Simulation summary

| crystal | symmetry | case | theory | remark | result |
|---|---|---|---|---|---|
| GaN | - | vacancy on the gallium sublattice, 0 charge state, S = 3/2, near-C3v symmetry | PBEsol on HSE06 geometries | - | total gallium spin population 0.01 electrons; total nitrogen spin population 2.99 electrons |
| ZnGaInO₄ | No. 10 | interstitial oxygen, spin-1/2 centre with charge -1 and pseudo-Cs symmetry, Ga/Zn row-ordered structure | DD-PBE0 on HSE06 geometries | this charge is never the stable one; the state is in doubt | total gallium spin population -0.01 electrons; total indium spin population 0.00 electrons; total oxygen spin population 1.02 electrons; total zinc spin population -0.01 electrons |
| beta-Ga₂O₃ | No. 12 | substitutional manganese impurity at the gallium site, q = 0, S = 2, 6-coordinate Ga site, mean Ga–O distance 2.00 Å, near-C1 symmetry | r2SCAN on HSE06 geometries | - | total gallium spin population 0.04 electrons; total manganese spin population 3.73 electrons; total oxygen spin population 0.23 electrons |